DFT results

DFT-PBE predicts that the (11-20) surface of ScV2N2Br in P-6m2 (7.8 Å film) has a mean distance to the nearest neighbour of 2.065 Å, a distance between the film's outermost nuclei of 8.302 Å and a shortest distance between two atoms of 1.813 Å.
HSE06@PBE gives wurtzite AlN in P63mc a calculated widest gap near the Fermi level of 5.726 eV and a calculated gap between filled and empty levels of 5.726 eV. Experimentally, it has a band gap of 6.1 eV (wurtzite, 0 K).
SCAN gives an ultrathin sheet of 2H-MoTe2 in P63/mmc (2 layers) an ionization energy of 4.92 eV. As measured, MoTe2 (P63/mmc) has an ionisation energy of 4.9 eV ((0001) face, photoemission).
DFT-r2SCAN gives substitutional iron on the nickel site in PtNiCuAl3 in R3m (1 in 4) a substitution energy of 0.24 eV.
DFT-r2SCAN predicts that NaLi2N3C3O3 in Cm (remark: doubtful) has a hole mass (harmonic mean over directions) of 2.519 m_e.
DFT-PBE predicts that substitutional bismuth on the tin site (next to 4 Hf, 4 Ni and 2 Ti) in ordered Hf0.5Ti0.5NiSn in Pmn21 (1 in 8) has a lattice constant a of 4.282 Å, a lattice constant b of 8.549 Å, a lattice constant c of 6.071 Å, a mean distance from the doped site to its 10 nearest neighbours of 2.907 Å and a change in volume per atom of 0.793 %.
DFT-PBEsol gives Na2K2HCl3 in I4/mmm a shear modulus (Hill average) of 11.96 GPa, a Young's modulus (Hill average) of 30.12 GPa, a highest zone-centre vibration of the computed cell of 800.5 cm⁻¹, a Poisson's ratio (Hill average) of 0.259, a longitudinal speed of sound in a polycrystal of 4.377 km/s and a transverse speed of sound in a polycrystal of 2.496 km/s.
DFT-PBE gives the (110) surface of zinc-blende CdS in F-43m (16.8 Å film) a surface energy of 0.35 J/m2.